formula & space group & case & theory & remark & isotropic hyperfine coupling constant of ¹⁷⁷Hf [MHz] & axial hyperfine constant b of hafnium-177 with A∥ = a + 2b [MHz] \\
\hline
monoclinic HfO2 & P21/c & interstitial H next to interstitial N, charge -1, spin 1/2, about C1 symmetry, nucleus: Hf with 7 O at 2.05 to 2.36 Å and 1 N at 2.32 Å, 2.32 Å from the atom with the most spin & PBEsol on HSE06 geometries & this charge is never the stable one; the isotropic part lacks core polarization & 37.0 & 4.71 \\